At the ωB97M-V without VV10//ωB97X-D3(BJ) level, gaseous TiF2(OH) (name: difluoro(hydroxo)titanium) shows a dipole moment of 2.50 D.